Calculated properties

Task: estimate the DD-r²SCAN result for a C–H defect pair (C_N–H_i) in β-Si3N4 (N site with Si coordination number 3 and average bond distance 1.74 Å, supercell moment 1 μB for charge -1, 0 μB for charge -2, metastable atomic arrangement for charge -1) (remark: one charge is never the lowest (negative U); the pair isn't bound at some charges).
Answer: configuration-coordinate difference ΔQ between the q = -1 and q = -2 equilibrium geometries 1.53 amu^½ Å and largest atom displacement on changing charge state, -1/-2 1.02 Å